Simulation summary

Crystal, Space group, Case, Functional, Remark, Result
a bilayer of α-In2Se3-type Al2Te3 (fourfold side down) on α-In2Se3-type Al2Te3 (fourfold side up) in AcBbA CbBaC stacking, -, "sites lettered from the bottom, anions in capitals", DFT-LDA, not checked against measurements, energy relative to AcBbA BaAcB stacking -4.44 meV per unit cell; interlayer separation measured between the facing planes of atoms 3.324 angstrom; interlayer shear phonon frequency with the layers treated as rigid 13.2 cm⁻¹; interlayer breathing mode frequency in the rigid-layer approximation 20.7 cm⁻¹
bare Pt(111) surface, -, "ordered monolayer of the alcohol C18H38O (R-OH → RO* + ½ H2, R = octadecyl), molecular coverage 3.75 nm⁻², 1 per periodic cell", rev-vdW-DF2, this kind of calculation missed its lab check; such tilts were far too large, tail tilt angle θ from the surface normal 48 deg
O-decorated V_N near the interface between Si3N4 and the polar GaN surfaces, -, "amorphous Si3N4 on GaN(0001) (Ga face), interface no. 1, 1.5 Å from the interface into the Si3N4", HISS, one site in one model; shallow levels aren't counted; the defect moves or rebonds away from this site, "stable charge state at the VBM of GaN 1 e; favored charge state under n-type-limit conditions, E_F = E_C of GaN -1 e"
zinc-blende SiGe, -, "Fe_Si center, an ordered alloy, charge -2, spin 2, about Td symmetry, nucleus: Ge with 4 Si at 2.39 to 2.40 Å, 6.06 Å from the atom with the most spin, mean of 12 alike", PBEsol on HSE06 geometries, a mean over unlike nuclei or directions; the isotropic part lacks core polarization, isotropic ⁷³Ge hyperfine constant -2.47 MHz; uniaxial part (A∥ − A_iso)/2 of the Ge-73 hyperfine tensor -0.22 MHz
SiCl2I* → SiCl2* + I* on Si/Ti-terminated Ti5Si3(0001), -, -, RPBE//rev-vdW-DF2, the program warned about an electronic state, transition-state energy relative to the adsorbed reactant 0.65 eV
amorphous In-Zn-O with In:Zn = 1:2, -, "O atom (bonded to 4 Zn; 3.85 Å from the defect) at two interstitial H from a split H2 (charge 0; as one H on metal and a hydroxyl; the metals nearest to either H are Zn at 1.6 Å, Zn at 2.4 Å, Zn at 2.4 Å, Zn at 2.5 Å and In at 2.6 Å)", HSE06 on r2SCAN geometries, such values missed their lab check; a learned potential made the glass, nuclear quadrupole coupling constant C_Q of ¹⁷O -2.62 MHz
CH2CH(O)CCH* → CHCCH(CH)O* + H* on Rh(100), -, -, harmonic transition-state theory on RPBE//rev-vdW-DF2, -, log₁₀ of the forward rate constant k_f (s⁻¹) at 200 °C 8.3; log₁₀ of the forward rate constant k_f (s⁻¹) at 300 °C 9.2; log₁₀ of the forward rate constant k_f (s⁻¹) at 400 °C 9.8; base-10 logarithm of the per-site reverse rate constant in s⁻¹ at 300 °C and unit coverages 8.6
reaction Mo(C6H6)2* → Mo(cyclo[CCHCHCHCHCH])(C6H6)* + H* on Si-terminated tetragonal MoSi2(112) precovered with 19.4 Mo per nm², -, lateral cell area: 1.65 nm², RPBE//rev-vdW-DF2, "the surface itself rearranges; an adsorbed state may be short-lived; the barrier may be far too high, as the path may not begin at the reactant's lowest pose", transition-state energy relative to the adsorbed reactant 1.61 eV
Al(C2H5)3 on the Al/Ir-terminated (110) surface of IrAl at an initial CH2CHCH2 coverage of 2.9 nm⁻², -, lateral cell area: 1.02 nm², r2SCAN+rVV10//rev-vdW-DF2, the same calculation in rev-vdW-DF2 missed its lab check on clean surfaces; an adsorbed state may be short-lived; it may split as it lands; a bond is so stretched that an adsorbate may be little more than its pieces, adsorption energy difference from the bare surface (positive if weaker) 1.10 eV
(01-12) surface of InF3, -, "reaction In* + 3 F* + 2 NMe3(g) → In vacancy + InF3(NMe3)2(g) at a top In atom (originally bonded to 6 F), A = 1.17 nm² per surface cell", r2SCAN+rVV10, not checked against measurements, energy of the overall reaction per atom removed 1.85 eV
product complex of the gas-phase protolysis MgCp2 + HCOOH → Mg(HCOO)Cp + CpH, -, singlet state, PBE0-D3(BJ)//ωB97X-D3(BJ), not checked against measurements, enthalpy relative to the separated reactants at 298 K -93.1 kJ mol⁻¹
monoclinic ZrO2, -, "Ca_Zr–Vac_O center, charge -1, spin 1/2, on the O site with 3 Zr at a mean 2.09 Å, about C1 symmetry, nucleus: Zr with 6 O at 2.04 to 2.26 Å, with the most spin", HSE06 hybrid DFT, "hardly checked against measurements for such a metal; the orbital term is left out, and may be large; the isotropic part lacks core polarization", "b(⁹¹Zr) (axial hf coupling, A∥ = a + 2b) -15.9 MHz"
Mg-substituted polar orthorhombic Hf0.5Zr0.5O2 with Mg on 6.25% of cation sites and 3.12% of the O sites vacant to compensate it, -, "lattice-matched to the polar phase's (111) plane under -2% biaxial strain, own minimum-energy orientation, cation disorder from a single Hf15Zr15Mg2O62 SQS", DFT-LDA, not checked against measurements, "pseudocubic lattice parameter, shortest axis 4.978 angstrom; length of the middle pseudocubic axis 4.991 angstrom; longest pseudocubic lattice parameter 5.136 angstrom"
diamond cubic Si, Fd-3m, "Zn on Si's site next to interstitial Cr, in its lowest form at each charge", HSE06 hybrid DFT, -, "(0/+1) thermodynamic transition level above the valence band edge 0.42 eV; d(E_T − E_V)/dp, +1/0 level 0 meV/GPa; d(E_C − E_T)/dp, +1/0 level -18 meV/GPa"
BiSbTe3, P2/m, "B_Sb center, alloy with an ordered atomic arrangement", DD-RSH-CAM, -, B–Te nearest-neighbour bond length for charge 0 2.18 angstrom; off-center displacement of B (charge state 0) 1.28 angstrom
Si2Cl6 adsorbed on bare β-Si3N4(0001), -, "coverage 0.67 per nm², reacted: split into Si2Cl4 (on N and Si) and 2 × Cl (on Si), 3 Si-Cl bonds opened and 1 Si-Cl bond formed", HSE06-D3//r2SCAN+rVV10, "not checked against measurements; the surface is metastable, as it has a lower form; other products may be lower", reactive adsorption energy relative to the gas-phase molecule (negative = exothermic) -8.05 eV